| formula | method | energy per unit area to separate the interface into unrelaxed slabs [J m⁻²] | interfacial spacing [Å] | contact work function [eV] | sheet-induced vacuum level shift [eV] |
|---|---|---|---|---|---|
| monolayer h-BN in contact with ZrSiSe | r2SCAN+rVV10 | 0.270 | 3.459 | 4.900 | -0.177 |
| monolayer WSi2N4 in contact with ZrC(100) | r2SCAN+rVV10 | 0.400 | 3.35 | 4.002 | -0.411 |